DFT results

Q: What does GLLB-SC give for orthorhombic HfO₆Pb₂Ti (Pmm2) (biaxially strained by -3% in the (001) plane)?
A: The computed bandgap energy is 3.81 eV.

Task: estimate the PBE0 result for orthorhombic AsGa₂Sb (Pmn2₁).
Answer: computed bandgap energy 1.39 eV
Measurements on GaAs0.5Sb0.5 (alloy, F-43m) find a band gap of 0.81 eV.

Task: estimate the HSE06@PBE result for a two-dimensional structure of Al₆S₂SeTe₃.
Answer: computed bandgap energy 2.38 eV

Q: What does LDA (VWN) give for tetragonal CaMn₂Pb₂ (I4/mmm) ((110)-layered antiferromagnetic order)?
A: The computed bandgap energy is 0.00 eV.

Q: What does BLYP give for body-centered cubic Au?
A: The computed bandgap energy is 0.00 eV.
As measured, Au (Fm-3m) has a band gap of 0 eV (a metal, no gap).

Task: estimate the HSE06 result for monoclinic AlBrPRb (Cc) (biaxially strained by +1% in the (100) plane).
Answer: computed bandgap energy 2.87 eV

Task: estimate the AM05 result for cubic Cu₃N (-3.6% [001] uniaxial strain, lateral dimensions fixed) (remark: doubtful: so small a gap may close between the k-points).
Answer: computed bandgap energy 0.08 eV
When unstrained Cu3N (anti-ReO3, Pm-3m) is measured, the optical gap is 1.92 eV (UV-vis absorption).

Q: What does LDA give for SnAsF (P3m1)?
A: The computed bandgap energy is 0.00 eV.